Computed values

We ran r2SCAN+rVV10 on SrHf4Te8 [#12] and found that its computed SOC-corrected band gap is 0.00 eV.
When Sc3BiSb2 [#71] is calculated with r2SCAN+rVV10, the computed SOC-corrected band gap is 0.00 eV.
When Ca2Au5Ge2 [#123] is calculated with r2SCAN meta-GGA, the computed SOC-corrected band gap is 0.00 eV.
When FeCoPdPt [I-4m2] is calculated with r2SCAN meta-GGA, the computed SOC-corrected band gap is 0.00 eV.
We ran r2SCAN meta-GGA on CuAg2Au [#129] and found that its computed SOC-corrected band gap is 0.00 eV.
When Ta5W4 [#139] is calculated with r2SCAN meta-GGA, the computed SOC-corrected band gap is 0.00 eV.
When Ti3Ta3Pt2 [#25] is calculated with r2SCAN meta-GGA, the computed SOC-corrected band gap is 0.00 eV.
When Rh2IrPt9 [#123] is calculated with r2SCAN meta-GGA, the computed SOC-corrected band gap is 0.00 eV.
When ZrPt2Ag [#139] is calculated with r2SCAN meta-GGA, the computed SOC-corrected band gap is 0.00 eV.
When BaAu6Si [#166] is calculated with r2SCAN meta-GGA, the computed SOC-corrected band gap is 0.00 eV.
When FeNi6Sn [P-6m2] is calculated with r2SCAN meta-GGA, the computed SOC-corrected band gap is 0.00 eV.
When Ca2Pd5Sn3 [#36] is calculated with r2SCAN meta-GGA, the computed SOC-corrected band gap is 0.00 eV.
When PtAuTe3 [#11] is calculated with HSE06 hybrid DFT, the computed SOC-corrected band gap is 0.00 eV.
When Sc2Co5SnSi2 [#127] is calculated with r2SCAN meta-GGA, the computed SOC-corrected band gap is 0.00 eV.
We ran r2SCAN meta-GGA on Zr5GaSn2 [I4/mcm] and found that its computed SOC-corrected band gap is 0.00 eV.
When ScPd2Au [#59] is calculated with r2SCAN meta-GGA, the computed SOC-corrected band gap is 0.00 eV.